1. alpha-Al2O3, molybdenum on the aluminum site, charge -1, spin 1, about C3 symmetry, nucleus: Al with 6 O at 1.85 to 2.00 Å, 3.57 Å from the atom with the most spin, mean of 3 alike: hybrid DFT (HSE06) (remark: the isotropic part lacks core polarization) principal ²⁷Al hyperfine value (smallest in size) 5.42 MHz, principal ²⁷Al hyperfine value (middle in size) 5.48 MHz, principal ²⁷Al hyperfine value (largest in size) 7.46 MHz
2. wurtzite AlN (P63mc), Au on Al's site, charge +2, spin 1, about C3v symmetry, nucleus: Al with 4 N at 1.86 to 1.92 Å, 1.92 Å from the atom with the most spin, mean of 3 alike: hybrid DFT (HSE06) (remark: the isotropic part lacks core polarization) principal ²⁷Al hyperfine value (smallest in size) -6.05 MHz, principal ²⁷Al hyperfine value (middle in size) -6.57 MHz, principal ²⁷Al hyperfine value (largest in size) -6.86 MHz